* hexagonal Zr$_{2}$Co$_{12}$P$_{7}$ in P$\bar{6}$, No. 174: PBE maximum atom-resolved spin moment 0.780 μB